First-principles data

Calculations on trigonal Na<sub>2</sub>RaCoV<sub>2</sub>O<sub>8</sub> (P-3, trigonal) with HSE06 yield a max abs(m) in Co atomic spheres of 2.64 Bohr magnetons.